A pair made of a Mg-for-Hf substitution and a Ta-for-Hf substitution in monoclinic hafnium oxide (charge 0, spin 1/2, about C1 symmetry, nucleus: O with 2 Hf at 1.99 to 2.06 Å and 1 Mg at 2.01 Å, 2.77 Å from the atom with the most spin) was studied in DD-PBE0 on HSE06 geometries (remark: this charge is never the stable one), where its isotropic part of the ¹⁷O hyperfine tensor equals -5.30 MHz, its ¹⁷O anisotropic hfi parameter (A∥ − a)/2 equals -4.60 MHz, its nuclear quadrupole coupling constant of ¹⁷O equals 0.76 MHz and its site spin magnetisation (Voronoi-cell integration) equals 0.025 electrons.

Within r²SCAN, an O atom (bonded to 1 In, 1 Ga and 2 Zn; 2.65 Å from the defect) at an O vacancy with one H 2.4 Å away (charge -1; as H on metal; the missing O was bonded to 2 Ga and 1 Zn; the metals nearest to the vacant site are Zn at 1.4 Å, Ga at 1.4 Å, Ga at 2.0 Å, Zn at 3.4 Å and Zn at 3.7 Å) in InGaZnO$_{4}$ (amorphous, quench rate = 3 K/ps) (remark: not checked against measurements; a learned potential made the glass; it may ionize in a larger cell; metals trap two of the electrons, and in HSE06 such forms are almost never as stable as charge +1; without the cell's charged background, about 0.2 eV higher per unit of positive charge; with the core hole its sign may differ) is found to have an initial-state contribution to the O 1s binding energy shift from the average over O atoms in the defect-free film of 0.11 eV and an initial-state chemical shift of the O 1s XPS binding energy from the same atom's defect-free value of 0.38 eV.

Within optB86b-vdW on r²SCAN geometries, Ga$_{\mathrm{i}}$ diffusion in tantalum nitride (TaN) (space group P$\bar{6}$2m) (remark: not checked against measurements) is found to have an activation energy for migration in the [001] direction of 2.99 eV, an upper bound on the barrier to 3D long-range migration, E$_{m}$ of 3.16 eV, an E$_{int}$ − E$_{min}$, with E$_{int}$ for the true interstitial and E$_{min}$ for the lowest-energy form, on a host site of 1.75 eV and a direct interstitial hopping barrier (no intermediate substitutional configuration) of 1.24 eV.

Within r²SCAN-D4//rev-vdW-DF2, solid Ce(C13H32N3Si2)2(C6H16NSi) (C13H32N3Si2 has SMILES CC(C)N=C([N-]C(C)C)N([Si](C)(C)C)[Si](C)(C)C, C6H16NSi has SMILES CC(C)[N-][Si](C)(C)C) (4 formula units per primitive cell of the P21/c molecular crystal) (remark: the same calculation in rev-vdW-DF2 missed its lab check on differences between like compounds) is found to have a static energy of sublimation ΔE$_{sub}$, phonons and molecular vibrations excluded of 151.9 kJ mol⁻¹, a ΔH$_{sub}$(298 K) estimated as ΔE$_{static}$ − 2RT of 146.9 kJ mol⁻¹ and a van der Waals (D4) contribution to the static-lattice sublimation energy of 122.8 kJ mol⁻¹.

Within HSE06 on r²SCAN+rVV10 geometries, Tm-doped monoclinic ZrO$_{2}$ (P21/c) with Tm on 12.5% of cation sites and charge-compensating vacancies on 3.12% of O sites (unstressed, disorder represented by a single Zr$_{28}$Tm$_{4}$O$_{62}$ quasirandom cell) (remark: not checked against measurements) is found to have a relative energy with respect to the ferroelectric Pca2_1 phase of -48.4 meV per formula unit.

Within r²SCAN+rVV10, OH(ads) on clean Ag(111) (molecular adsorbate, areal density 0.87 nm⁻²) is found to have an E$_{def}$(surface) of 0.13 eV, an adsorbate distortion energy of 0.01 eV, an interaction energy of the deformed adsorbate and surface of -2.84 eV, an E$_{c}$^nl contribution to E$_{ads}$ of -0.13 eV, a ΔZPVE upon adsorption of 0.11 eV and a largest harmonic wavenumber of the adsorbed species of 3802 cm⁻¹.

Within DD-PBE0 on HSE06 geometries, a pair made of a Ti-for-Ga substitution and an interstitial H atom in monoclinic gallium oxide (charge +1, spin 1/2, on the Ga site with 6 O at a mean 2.00 Å, about C1 symmetry, nucleus: Ti with 6 O at 1.95 to 2.21 Å, part of the defect and with the most spin) (remark: transition-metal guests' couplings missed their lab check; the orbital term is left out, and may be large) is found to have an axial component of the ⁴⁷Ti hyperfine tensor, (A∥ − a$_{iso}$)/2 of 17.9 MHz.

Within HSE06 (partly with r²SCAN force constants) + T-matrix and Boltzmann transport, an interstitial Cu atom in α-alumina (space group R$\bar{3}$c) (charge state +2, 1 unpaired electron, free-carrier scattering neglected, defect concentration 1×10²⁰ cm⁻³, directionally averaged) (remark: the same calculation in r2SCAN missed its lab check on dopants that give free carriers; the defect's scattering is probably a little low; leaves out scattering by the defect's spin or reorientation) is found to have a drop in κ$_{lat}$ at room temperature of 29 % and a defect contribution to the thermal resistivity at room temperature of 11 m K/kW.